Simulation summary

H diffusion along the coincidence interface of Mo(110) with N-terminated wurtzite AlN(000-1), matched at 6:5 surface cells, rotated by 19.5°, AlN strained by 1.4% and -0.6% by r²SCAN (remark: this method missed its lab check; an idealized interface) => migration activation energy E_m of the H interstitial along [-111] 0.71 eV, migration activation energy E_m of the H interstitial along [1-12] 0.71 eV
GB diffusion of H in fcc Cu, Σ9 (221)[1-10] symmetric tilt boundary by PBEsol (remark: the same calculation in r2SCAN missed its lab check) => migration activation energy E_m of the H interstitial along [1-10] 0.12 eV, migration activation energy E_m of the H interstitial along [11-4] 0.48 eV
diffusive transport of hydrogen along the Σ3[1-10](111) symmetric tilt GB in iridium (fcc) by RPBE (remark: the same calculation in r2SCAN missed its lab check) => migration activation energy E_m of the H interstitial along [1-10] 0.29 eV, migration activation energy E_m of the H interstitial along [11-2] 0.29 eV